Calculated properties

compound & space group & system & theory & remark & result & measured \\
\hline
ordered Cd$_{0.2}$Hg$_{0.8}$Se$_{0.6}$Te$_{0.4}$ & Cm & - & PBEsol & - & V/N 30.9 Å3/atom & - \\
Ga$_4$GeSb$_2$Te & I$\bar{4}$2m & - & HSE06 & - & lattice constant a 6.063 Å; unit cell dimension c 12.13 Å; density 5.380 g/cm³; ⟨d$_{NN}$⟩ 2.545 Å; average bond length from Ga to its 4 closest atoms 2.630 Å & - \\
B$_6$P$_2$AsSb$_3$ & P3m1 & - & PBEsol & - & lowest ω$_{opt}$(Γ) (< 0 if imaginary) 65.68 cm⁻¹; average κ$_L$ at 300 K 115.0 W/mK; phonon thermal conductivity perpendicular to the c-axis at 300 K 153.4 W/mK; orientation-averaged phonon thermal conductivity at 300 K for isotopically pure material 135.4 W/mK & - \\
Ba$_2$TlInSb$_2$ & Cm & - & AK13 & - & reciprocal of the direction-averaged inverse hole effective mass 1.017 m_e & - \\
RaMgPH & P3m1 & +1% isotropic strain within the (0001) plane & r2SCAN & - & strain energy per atom 1.580 meV atom⁻¹; mean in-plane normal stress in the tension-positive convention 1.089 GPa & - \\
Ti$_4$N$_2$AsSb & P$\bar{6}$m2 & - & LDA & - & formation energy from the elements -1.44 eV/atom & - \\
VInF$_3$ & Pm$\bar{3}$m & - & rMS-RPBEl & - & conduction-band effective mass 0.43 m_e & - \\
Y$_2$ZrCu$_3$ & P$\bar{3}$m1 & - & PBEsol & - & compression modulus 90 GPa & - \\
Y$_2$GaTe & R$\bar{3}$m & keeping the La$_2$GaTe lattice & MS2 & - & electronic DOS in a window of about ±0.2 eV centered on the Fermi energy 0.489 states/eV per atom; Fermi-surface average of v$_F$ 4.588 10⁵ m/s & - \\
ordered In$_{0.25}$Ga$_{0.75}$Sb & Pmm2 & - & HSEsol+SOC & - & theoretical band gap E$_g$ 0.16 eV & In0.25Ga0.75Sb (alloy, F-43m): band gap 0.5 eV (polycrystal, 300 K, electrical and optical) \\
ordered Cd$_{0.2}$Zn$_{0.8}$S & R3m & - & PET-OMat-S (machine-learned potential) & - & G$_{VRH}$ 29.39 GPa; Young's modulus (Voigt–Reuss–Hill average) 76.61 GPa; C$_{11}$ 104.5 GPa; C$_{12}$ 47.33 GPa; C$_{13}$ 38.49 GPa; C$_{33}$ 126.9 GPa & - \\
Ti$_3$RuCoCu & P4mm & - & HSE12 & - & electronic DOS in a window of about ±0.4 eV centered on the Fermi energy 0.487 states/eV per atom & - \\
K3Cu3As2 & R-3m & - & PBEsol & - & theoretical band gap E$_g$ 1.20 eV & - \\
Rb$_4$AgH$_5$ & R$\bar{3}$m & - & r²SCAN+D3(BJ)-ATM & - & V/N 21.4 Å3/atom & - \\
V$_2$MoAl & P4$_2$/mmc & - & r2SCAN & - & V/N 14.2 Å3/atom & - \\
davemaoite (CaSiO$_3$) & Pm$\bar{3}$m & -1% uniaxial deformation along [001] & PBEsol & without LO-TO splitting & highest Γ-point phonon frequency 775 cm⁻¹ & - \\